First-principles data

* wurtzite BeO [P63mc], Ru migration by the interstitial mechanism, path: the lowest for long-range travel within one plane, charge +1: HSE06 hybrid DFT (remark: not checked against measurements) migration barrier 1.26 eV
* hexagonal AlTi₂C [P6₃/mmc], diffusion of interstitial Au: optB86b-vdW on r²SCAN geometries (remark: not checked against measurements) migration barrier (within the (001) plane) 0.25 eV, upper bound on the migration barrier (in all three dimensions) 8.42 eV, solution energy at the highest saddle (against bulk Au) 0.44 eV
* diffusion of the pair of substitutional Zn and a vacancy on Si sites along the (131) twin boundary in C54 TiSi2, a shortest, c longest: GGA-PBEsol (remark: not checked against measurements) migration barrier (along [10-1]) 1.42 eV, migration barrier (in the plane, perpendicular to [10-1]) 1.81 eV, migration barrier in the easiest direction minus the bulk's 0.50 eV, migration barrier in the easiest direction minus the bulk's, plus the segregation energy -1.16 eV
* hexagonal AlTa₂C [P6₃/mmc], Nb diffusion by exchange with a vacancy, on the Al sublattice, in a pair with one Al vacancy: optB86b-vdW on r²SCAN geometries (remark: not checked against measurements; activation energies built on it missed their lab check) migration barrier (within the (001) plane) 1.21 eV, top of the highest hop in which the guest moves (above the lowest guest-vacancy pair) 1.21 eV
* zinc-blende ZnS [F-43m], Li migration by the interstitial mechanism, path: the lowest for long-range travel, charge +1: GGA-PBEsol (remark: not checked against measurements) migration barrier 0.56 eV, migration volume (positive if pressure raises the barrier) 1.5 Å³, slope of the migration barrier with tensile biaxial strain in the (001) plane -6 meV/%, slope of the migration barrier with tensile strain under uniaxial stress along [110] (minimum over orientations) -11 meV/%, slope of the migration barrier with tensile strain under uniaxial stress along [110] (maximum over orientations) 5 meV/%
* Ta4N5 [I4/m], In migration by the interstitial mechanism: PBEsol on r²SCAN geometries (remark: not checked against measurements; a lower path may be missing) migration barrier (along [001]) 4.51 eV, upper bound on the migration barrier (in all three dimensions) 5.21 eV, solution energy at the highest saddle (against bulk In) 9.24 eV
* cubic RuSi [Pm-3m], Cr diffusion by exchange with a vacancy, on the Si sublattice, in a pair with one Si vacancy: r2SCAN meta-GGA (remark: not checked against measurements; activation energies built on it missed their lab check) migration barrier (in all three dimensions) 3.97 eV, top of the highest hop in which the guest moves (above the lowest guest-vacancy pair) 3.97 eV
* orthorhombic Mo₂C [Pbcn], Mn diffusion by exchange with a vacancy, substituting for Mo, with an Mo vacancy partner, cell setting a < c < b: RPBE on r²SCAN geometries (remark: not checked against measurements; a lower path may be missing; activation energies built on it missed their lab check) migration barrier (along [100]) 2.58 eV, upper bound on the migration barrier (within the (010) plane) 2.72 eV, upper bound on the migration barrier (in all three dimensions) 2.72 eV, top of the highest hop in which the guest moves (above the lowest guest-vacancy pair) 1.82 eV
* cubic NbC [Fm-3m], Rh diffusion by exchange with a vacancy, on the C sublattice, in a pair with one C vacancy: RPBE on r²SCAN geometries (remark: not checked against measurements; the ideal crystal is unstable in this method; activation energies built on it missed their lab check) migration barrier (in all three dimensions) 2.53 eV, top of the highest hop in which the guest moves (above the lowest guest-vacancy pair) 1.67 eV
* diffusion of the pair of substitutional W and a vacancy on Al sites along the Σ5 (310)[001] symmetric tilt grain boundary in CsCl-type IrAl: GGA-PBEsol (remark: not checked against measurements) migration barrier (along [1-30]) 5.34 eV
* orthorhombic Ni₂Si [Pnma], diffusion of interstitial Cu, b is the shortest and c the longest lattice vector: RPBE on r²SCAN geometries (remark: not checked against measurements) migration barrier (along [010]) 0.35 eV, migration barrier (in all three dimensions) 0.50 eV, solution energy at the highest saddle (against bulk Cu) 3.76 eV
* tetragonal W₂N [I4₁/amd], diffusion of interstitial Ni: r2SCAN meta-GGA (remark: not checked against measurements; the host's order may not be its lowest; the ideal crystal is unstable in this method; a lower, disordered structure isn't counted) migration barrier (in all three dimensions) 2.28 eV, solution energy at the highest saddle (against bulk Ni) 5.55 eV